LAK predicts that NiCu [I41/amd] has a ⟨v_F⟩ of 2.088 10⁵ m/s.

GGA-PBEsol gives CaZnSn2 [P4/mmm] (remark: doubtful) a ⟨v_F⟩ of 6.652 10⁵ m/s.

rSCAN gives Nb3Sn [Pm-3m] (remark: doubtful) a ⟨v_F⟩ of 3.035 10⁵ m/s.

revPBE gives PbCdZn2 [F-43m] a ⟨v_F⟩ of 9.642 10⁵ m/s.

LAK gives AlNi3 [Fm-3m] a ⟨v_F⟩ of 3.014 10⁵ m/s.

DFT-LDA gives PbSr [Cmcm] (remark: doubtful) a ⟨v_F⟩ of 4.526 10⁵ m/s.

DFT-LDA predicts that SnAsGe2 [Pmm2] has a ⟨v_F⟩ of 9.656 10⁵ m/s.

r²SCAN gives CdTe [I-4m2] (on the lattice of HgTe) a ⟨v_F⟩ of 12.33 10⁵ m/s.

GGA-PBE predicts that TaNbAsP [Imm2] (+1% biaxial strain in the (100) plane, other dimensions held) has a ⟨v_F⟩ of 3.447 10⁵ m/s, an energy relative to the unstrained structure of 3.936 meV/atom and a mean in-plane stress σ_∥ (positive = tensile) of 3.917 GPa.

SCAN predicts that Al2Sn [P-3m1] (on the lattice of GaAl2) (remark: doubtful) has a ⟨v_F⟩ of 13.88 10⁵ m/s.

r²SCAN predicts that ordered Zr0.5Ti0.5N [P-6m2] (+0.75% biaxial strain in the (0001) plane) (remark: doubtful) has a ⟨v_F⟩ of 4.131 10⁵ m/s.

SCAN gives PbLi2 [Fm-3m] a ⟨v_F⟩ of 6.970 10⁵ m/s.

DFT-LDA predicts that WMoN2 [Pmm2] (+1% uniaxial strain along [100]) has a ⟨v_F⟩ of 5.195 10⁵ m/s.

DFT-LDA predicts that GaInNSb [P3m1] (-0.5% biaxial strain in the (0001) plane) (remark: doubtful) has a ⟨v_F⟩ of 4.448 10⁵ m/s.

r²SCAN predicts that B2 FeCo [Pm-3m] (remark: doubtful) has a ⟨v_F⟩ of 5.713 10⁵ m/s.

DFT-LDA predicts that WO2Cl [P4/mmm] (+0.8% biaxial strain in the (001) plane) has a ⟨v_F⟩ of 6.509 10⁵ m/s, an energy relative to the unstrained structure of 3.734 meV/atom and a mean in-plane stress σ_∥ (positive = tensile) of 4.486 GPa.